Computed values

We ran DD-r²SCANH with spin-orbit coupling on Cd4ZnTe5 [I-4] and found that its E_g^dir − E_g (DD-r2SCANH) is 0.00 eV.